With DFT-r2SCAN, we obtain for Ni replacing Al (Ni$_{\mathrm{Al}}$) in Al$_3$InP$_4$ in #215 (chemically ordered alloy) a m$_{loc}$(Ni), q = -1, PAW-sphere projection of 1.22 μB and a m$_{loc}$(Ni), q = -2, PAW-sphere projection of 0.72 μB.